Computed values

We ran PBEsol ΔSCF on r²SCAN+rVV10 geometries on a C atom (in a molecule with no bond to the surface; bonded to 3 H and N; one of 8 alike) of intact adsorbed Zr(NMe2)4 on CH3-functionalized a-SiO2 with 4.1 Si-CH3 sites per nm² (coverage 0.69 per nm²) (remark: not checked against measurements; one small patch, and a learned potential made the glass) and found that its core-level C 1s binding-energy shift (relative to C bonded to 3 H and N in gaseous Zr(NMe2)4) is -0.83 eV.